First-principles data

interfacial Ge dangling bond (Si₂Ge back-bonds) at SiO2 on unstrained Si0.5Ge0.5(001), 0.5 Å into the Si0.5Ge0.5 from interface 2, total charge 0, reaction: Ge-H + NH3 → Ge-NH2 + H2
functional: RPBE
remark: one path at one site in one model; an end point may not be fully relaxed; the path dips below its start; not checked against measurements
Ea,fwd: 1.41 eV
ΔE_rxn: 1.20 eV